Computed values

Formula, Space group, System, Method, Remark, Result
amorphous In-Ga oxide (In:Ga = 2:1), -, "Ga atom (neighbours O at 1.82, 1.82, 1.89 and 1.89 Å; nearest metal In at 3.14 Å; 2.32 Å from the defect) at interstitial H (charge +1; as a hydroxyl; nearest metals Ga at 2.3 Å, In at 2.4 Å, Ga at 2.6 Å, In at 3.0 Å and In at 3.4 Å)", LAK on r²SCAN geometries, such values missed their lab check; a learned potential made the glass, ⁷¹Ga QCC (C_Q) -20.5 MHz; EFG asymmetry parameter η 0.19
clean (110)-oriented GaSb surface, -, "reaction P (adatom) + Sb (top layer) → P (top layer) + Sb (adatom) (incorporation of an adatom), surface supercell of 1.58 nm²", r²SCAN+rVV10, includes a rearrangement of the surface, Bader atomic charge of P in the outermost layer -0.80 e
4H-polytype SiC(0001) with every topmost Si atom bearing one OH, -, "ordered monolayer of the aminosilane C10H12F5NSi (O-H* + R-SiMe2(NMe2) → O-SiMe2R* + HNMe2, R = pentafluorophenyl)", optB88-vdW on rev-vdW-DF2 geometries, "not checked against measurements; on the hexagonally stacked one of this polytype's two terraces; a small difference, which magnifies errors", energy change per molecule added on taking the packing density from 2.04 to 2.44 per nm² (negative if energy is released) 2.6 eV; energy change per molecule added on taking the packing density from 2.44 to 3.05 per nm² (negative if energy is released) 0.6 eV
MgZnSe2, P-4m2, "S atom occupying a Se lattice site, atomically ordered alloy", HSE06, -, sole stable charge state 0.00 e
gaseous iPrCp, -, name: isopropylcyclopentadienyl radical, G0W0@ωB97X-D3(BJ)//ωB97X-D3(BJ), not checked against measurements, "binding energy of occupied level 13 counted down from the HOMO, degenerate levels counted once 14.7 eV; binding energy of occupied level 14 counted down from the HOMO, degenerate levels counted once 15.6 eV; binding energy of occupied level 15 counted down from the HOMO, degenerate levels counted once 16.8 eV; binding energy of occupied level 16 counted down from the HOMO, degenerate levels counted once 17.4 eV; binding energy of occupied level 17 counted down from the HOMO, degenerate levels counted once 17.9 eV; binding energy of occupied level 18 counted down from the HOMO, degenerate levels counted once 19.6 eV"
surface reaction CHCHCCCHCHCCH_ads → CHCCHCHCC_ads + C2H2_ads over Rh(100), -, -, harmonic transition-state theory on optB88-vdW//rev-vdW-DF2, the same calculation in rev-vdW-DF2 missed its lab check on barriers, log10 k_fwd (s⁻¹) at 200 °C 2.0; log10 k_fwd (s⁻¹) at 300 °C 4.0; log10 k_fwd (s⁻¹) at 400 °C 5.4; log10 of the reverse reaction rate per site in s⁻¹ at unit coverages and 300 °C 0.2
GaAs (F-43m) at a substitutional Y doping level of 3.4×10²⁰ cm⁻³ (Ga-site dopant fraction x = 1.56%), -, "periodically repeated neutral dopants, lattice constants fixed at the undoped r2SCAN values", r²SCAN, -, mean lattice strain Δa/a on cell relaxation 0.250 %; fractional lattice constant change divided by dopant number density 7.29 Å3
molybdenum (Mo), Im-3m, "interstitial O-O pair, 2.53 Å pair in a 108-site cell, 5 Mo in the first shell of each O, 1 host atom common to both", PBEsol on rescaled r²SCAN geometries, "not checked against measurements; the interaction reaches far, so further shells and periodic images may matter", "E_bind (> 0 attractive, < 0 repulsive) 0.589 eV"
glassy InGaZnO4, -, "Ga atom (with a share of the trapped electrons; neighbours O at 1.88, 1.95 and 2.03 Å; nearest metal Zn at 2.51 Å; 1.62 Å from the defect) at an O vacancy with one H 2.1 Å away (charge -1; as H on metal; the missing O was bonded to 1 Ga and 2 Zn; the metals nearest to the vacant site are Zn at 1.4 Å, Ga at 1.6 Å, Zn at 2.8 Å, Zn at 3.4 Å and Zn at 3.6 Å)", HSE06 on r²SCAN geometries, "such values missed their lab check; a learned potential made the glass; metals trap two of the electrons, and in HSE06 such forms are almost never as stable as charge +1", ⁷¹Ga QCC (C_Q) -33.7 MHz; EFG asymmetry parameter η 0.43
Ta atom inserted into amorphous Ta4N5, -, "largest-void insertion with ionic relaxation, mean of the per-site values", r²SCAN, "this method missed its lab check; a learned potential made the glass; the glass settled further at some sites; an estimate, as the glass settled further at some sites; single hops understate the barrier to diffusion", "solution energy at the saddle point of the lowest-barrier hop, relative to bulk Ta 1.76 eV"
"clean (010) face of orthorhombic NiSi (Pnma, shortest axis b)", -, "N atom (bonded to 2 C and Ta, and to Ni of the surface) of intact adsorbed Ta(NtBu)(NEt2)3, adsorbed at an areal density of 0.44/nm²", PBEsol ΔSCF on r²SCAN+rVV10 geometries, "its lab check passed, but had no case like this; the thin slab distorts; the surface is metastable, as it has a lower form", "E_B(N 1s) (E_F = 0, calibrated to one experimental line) 398.67 eV"
"In-Ga-Zn oxide (amorphous, 2:3:1 metal atomic ratio)", -, "O atom (bonded to 1 In, 2 Ga and 1 Zn; 3.41 Å from the defect) at an O vacancy (charge 0; the missing O was bonded to 1 In, 1 Ga and 2 Zn; nearest metals Ga at 1.3 Å, Zn at 1.8 Å, Zn at 1.9 Å, In at 2.4 Å and In at 3.3 Å)", r²SCAN, "such values missed their lab check; a learned potential made the glass; the sign means little, as η is near 1", ¹⁷O quadrupolar coupling constant C_Q 2.87 MHz; EFG asymmetry parameter η 0.99
Cl diffusion along the Σ17 (410)[001] symmetric tilt grain boundary in fcc Cu, -, -, RPBE, the same calculation in r2SCAN missed its lab check, "relative energy of substitutional Cl, referenced to the most stable Cl state there 0.29 eV; relative stability of the Cl_Cu–V_Cu pair (energy above the most stable Cl state there) 0.00 eV; ΔE_int for Cl (interstitial or interstitialcy, relative to the most stable Cl state there) 0.51 eV"
corundum (aluminum(III) oxide), -, "defect pair of a La atom occupying an Al lattice site and an Y atom occupying an Al lattice site, charge +1, spin 1/2, about C1 symmetry, nucleus: O with 4 Al at 1.82 to 1.98 Å, 2.76 Å from the atom with the most spin", HSE06, -, isotropic ¹⁷O hyperfine constant A_iso -3.25 MHz; uniaxial hyperfine constant b of the oxygen-17 nucleus (A∥ = a + 2b) -3.69 MHz; eQV_zz/h at the ¹⁷O nucleus 2.32 MHz; EFG asymmetry parameter η 0.42; atomic spin population (Voronoi partitioning) 0.019 electrons; PAW-sphere s spin population of the atom 0.001 electrons
ligand loss from adsorbed Ir(cyclo[C(CHCH3)CHCHCHCH])(chd) to give Ir(chd)* and cyclo[C(CHCH3)CHCHCHCH]* on Ir(211), -, "chd: 1,3-cyclohexadiene", harmonic transition-state theory on optB88-vdW//rev-vdW-DF2, "the same calculation in rev-vdW-DF2 missed its lab check on barriers; an adsorbate's ring lies on the surface, and has nearly left its metal; an earlier saddle may be higher; no saddle, and the path may rise further", log10 k_fwd (s⁻¹) at 200 °C 10.2; log10 k_fwd (s⁻¹) at 300 °C 10.6; log10 k_fwd (s⁻¹) at 400 °C 10.9
the reaction HN(CH3)2* → N(CH3)2* + H* on Al/Cu-terminated η2-CuAl(001) (axes b < c < a), -, -, optB88-vdW//rev-vdW-DF2, not checked against measurements, "reaction energy relative to isolated adsorbed species, without coadsorbate interactions -0.10 eV"